We ran HISS on the (110) surface of K2ZrF6 [C2/c] (11.3 Å film) and found that its VBM depth below vacuum is 9.54 eV.
When Ru substituting for In in InNbO4 [P2/c] (1 in 4) is calculated with PBEsol+DMFT, the maximum long-time d-shell magnetic moment in the paramagnetic phase is 0.928 μ_B and the largest instantaneous d-electron local moment is 1.381 μ_B.
We ran HSE06 on the In_Ge defect (site 3 of 3) in ordered Ge₀.₆₂₅Si₀.₃₇₅ [P-4m2] (site fraction 1/20) and found that its computed E_LUMO − E_HOMO is 0.000 eV.
When Pb₆SSe₃Te₂ [C2/m] is calculated with HSE06, the computed largest energy gap near the Fermi level is 0.880 eV and the computed E_LUMO − E_HOMO is 0.880 eV.
When CaPbTeS [P4/mmm] is calculated with r2SCAN, the mean atomic volume is 29.8 Å³ per atom.
We ran PBEsol on the (11-20) facet of MgSc₂Au₄In [R-3m] (11.7 Å slab) and found that its D(E) averaged from about 0.2 eV below to about 0.2 eV above E_F is 0.537 states/eV per atom.
When a neutral Pt-on-Ag antisite (next to 4 Ag and 8 Pt) in Pt5Ag3 [Cmmm] (32-atom cell, Pt-rich) is calculated with PET-OMat-S (machine-learned potential), the formation energy is 0.09 eV.
When the Pb_Sn defect in Ba₃TiSn₂O₉ [P-3m1] (site fraction 1/4) is calculated with revTPSS (remark: doubtful: it includes the strain energy of another functional's geometry), the substitution energy E_sub is 2.92 eV.
When CaScTaIr₂ [I-4m2] is calculated with PBEsol, the bulk modulus B_0 is 135 GPa.
When a (010) film of CuGeSiP3 (about 8 Å thick (on the ordered crystal's own axes)) is calculated with LDA, the work function φ is 5.29 eV.
We ran SG4 on ordered Mg₀.₅Zn₀.₅Pd [P4/mmm] and found that its computed band gap is 0.00 eV.
When FeB-type ZrGe is calculated with HSE06 (remark: doubtful: the average over energy may be far from the value at the Fermi level itself, and can even change the other way), the D(E) averaged from about 0.4 eV below to about 0.4 eV above E_F is 0.227 states/eV per atom.
When the Oᵢ⁰ defect in Sr₄CaAl₉ [R-3m] (28-atom supercell, referenced to the pure elements) is calculated with HSE06 (remark: doubtful: it includes the strain energy of another functional's geometry), the formation energy is -4.34 eV.
We ran PET-OMAD-S (machine-learned potential) on Y₂Pt₂Sn [P4/mbm] and found that its Voigt–Reuss–Hill shear modulus is 38.45 GPa, its Hill Young's modulus E_H is 102.8 GPa, its single-crystal elastic constant C11 is 145.8 GPa, its single-crystal elastic constant C12 is 86.08 GPa, its single-crystal elastic constant C13 is 85.66 GPa and its single-crystal elastic constant C33 is 135.4 GPa.
We ran PBEsol on the (100) facet of TaRh₈ [I4/mmm] (8.1 Å slab) and found that its work function φ is 4.56 eV.
When Sc3Cu2Al [P4/mmm] is calculated with PBEsol, the D(E) averaged from about 0.2 eV below to about 0.2 eV above E_F is 0.661 states/eV per atom, the Voigt–Reuss–Hill shear modulus is 47.69 GPa, the Hill Young's modulus E_H is 121.9 GPa, the single-crystal elastic constant C11 is 137.0 GPa, the single-crystal elastic constant C12 is 62.36 GPa and the single-crystal elastic constant C13 is 75.62 GPa.